Simulation summary

Calculations on Pd6Pt2GeSi7 [Pm] with PET-MAD-S 1.6 (machine-learned potential) yield a bulk modulus of 153 GPa.
Calculations on Hf2TiVO8 [P-1] with PET-OMat-S (machine-learned potential) yield a bulk modulus of 207 GPa.
Calculations on Zn3CdTe2Se2 [Fmm2] with Stillinger-Weber (force field) yield a bulk modulus of 64 GPa.
With MACE-MPA-0 (machine-learned potential), we obtain for ordered Zn0.5Cd0.5In2O4 [No. 216] a bulk modulus of 130 GPa.
Calculations on ordered W0.5Mo0.5Si2 [No. 12] with PBE yield a bulk modulus of 212 GPa.
Calculations on ordered Cs0.5K1.5S3 [No. 8] with PET-OMAD-S+D3(BJ) (machine-learned potential) yield a bulk modulus of 22 GPa.
With MACE-MPA-0 (machine-learned potential), we obtain for InO7ScSi2 [No. 5] a bulk modulus of 150 GPa.
With MACE-MPA-0 (machine-learned potential), we obtain for Be3Y2As4 [P-6m2] a bulk modulus of 61 GPa.
With MACE-MPA-0 (machine-learned potential), we obtain for ordered MgS0.75Te0.125Se0.125 [No. 6] a bulk modulus of 49 GPa.
With SevenNet-0+D3(BJ) (machine-learned potential), we obtain for GaO4TlZn [No. 160] a bulk modulus of 156 GPa.
Calculations on ordered GaAs0.8Sb0.2 [No. 160] with SevenNet-0 (machine-learned potential) yield a bulk modulus of 52 GPa.
Calculations on Al3CuNi [No. 164] with PBEsol yield a bulk modulus of 128 GPa.
Calculations on AlGa2In3N6 [No. 1] with MACE-MPA-0+D3(BJ) (machine-learned potential) yield a bulk modulus of 138 GPa.
With PBEsol, we obtain for Ni3RuSi8 [No. 221] a bulk modulus of 171 GPa.
With PET-OMAD-S (machine-learned potential), we obtain for C3Ge5 [No. 215] a bulk modulus of 132 GPa.
With PBE, we obtain for AgLi4Na3Se4 [No. 215] a bulk modulus of 32 GPa.